r²SCAN predicts that heazlewoodite (Ni3S2) has a density of 6.08 g/cm³, an energy above competing phases of -43 meV/atom, a cohesive energy of 4.41 eV/atom and a states at Fermi level of 0.40 per eV per atom. As measured, it has a density of 5.82 g/cm³ (heazlewoodite) and a cohesive energy of 4.3 eV per atom.